{"compound": "EtSH adsorbed on amorphous SiO2 with 4.1 Si-CH3 per nm²", "system": "coverage 0.69 per nm², intact", "method": "r²SCAN+rVV10", "remark": "one small patch, and a learned potential made the glass", "min. nonbonded d(S···H), S in adsorbate, H in surface [Å]": 2.85}
{"compound": "amorphous InGaZnO4 of low density (5.24 g/cm³)", "system": "In atom (with a share of the trapped electrons; neighbours O at 2.15, 2.29, 2.31 and 2.54 Å; nearest metal In at 2.86 Å; 3.44 Å from the defect) at interstitial H (charge -1; as a hydroxyl; nearest metals In at 2.6 Å, Zn at 2.6 Å, Ga at 3.0 Å, Ga at 3.0 Å and Ga at 3.1 Å)", "method": "HSE06 ΔSCF on r²SCAN geometries", "remark": "not checked against measurements; a learned potential made the glass; metals trap two of the electrons, and in HSE06 such forms are almost never as stable as charge +1; without the cell's charged background, about 0.2 eV higher per unit of positive charge", "In 3d BE shift vs. mean In BE of the defect-free film [eV]": -0.29}
{"compound": "H2O* → OH* + H* on acac-precovered Ru(10-15) (1.8 acac/nm²)", "system": "1.69 nm² cell, acac: acetylacetonate", "method": "r²SCAN+rVV10//rev-vdW-DF2", "remark": "the same calculation in rev-vdW-DF2 missed its lab check on clean surfaces' barriers; the barrier may be far too high, as the path may not begin at the reactant's lowest pose", "activation energy from the adsorbed reactant [eV]": 1.23, "transition-state energy relative to the separately adsorbed products [eV]": 1.78}
{"compound": "hydroxylated monoclinic HfO2(-111), with 2.3 terminal OH and 2.3 bridging OH per nm²", "system": "band of the O-H stretch of hydrogen-bonded OH bonded to two Hf (one mode per cell) at the reacting site after the step O-H* + HfCl4 → O-HfCl3* + HCl, 1.3 nm² cell", "method": "rev-vdW-DF2", "remark": "such values missed their lab check in r2SCAN+rVV10; the product may have lower forms", "harmonic wavenumber [cm-1]": 2891}